Within r2SCAN+rVV10, lone Bi adatom on a suspended 1H-MoS2 sheet, one layer thick, with a 21.8° tilt boundary of pentagons and heptagons with S-S bonds (at its adsorption site) (remark: this method missed its lab check) is found to have a distance from the sheet's mid-plane of 3.98 Å. one H atom on free-standing monolayer h-BN with a four-atom hole (one N and its three neighbours) whose 6 rim atoms are replaced by O (at the transition state for passing through) was studied in r2SCAN+rVV10, where its distance from the midplane of the sheet equals 0.00 Å, its Bader charge on H equals 0.02 e, its magnetic moment in the PAW sphere of H equals 0.39 μB, its smallest separation between the guest hydrogen and any oxygen atom of the host sheet equals 2.55 Å, its smallest separation between the guest hydrogen and any boron atom of the host sheet equals 2.92 Å and its maximum atomic displacement in the sheet equals 0.01 Å. Within r2SCAN+rVV10, one Ni atom on suspended single-layer 1H-WS2 with two vertically aligned S vacancies, one per face (saddle-point geometry for through-sheet diffusion) is found to have a distance from the sheet's mid-plane of 0.68 Å, a Bader charge of Ni of -0.59 e, a m_Hirshfeld(Ni) of 0.00 Bohr magnetons, a total magnetization of 0 Bohr magnetons, a nearest-neighbour Ni–W distance of 2.20 Å and a deformation energy of the sheet of 3.20 eV. Al adatom on free-standing single-layer hexagonal BN with a four-atom vacancy (one N plus its three nearest neighbours) and 6 O-substituted rim atoms (saddle-point geometry for through-sheet diffusion) was studied in r2SCAN+rVV10, where its distance from the sheet's mid-plane equals 0.00 Å, its Bader charge of Al equals 0.20 e, its m_Hirshfeld(Al) equals 0.73 Bohr magnetons, its total magnetization equals 1 Bohr magnetons, its nearest-neighbour Al–O distance equals 2.58 Å and its nearest-neighbour Al–B distance equals 2.96 Å.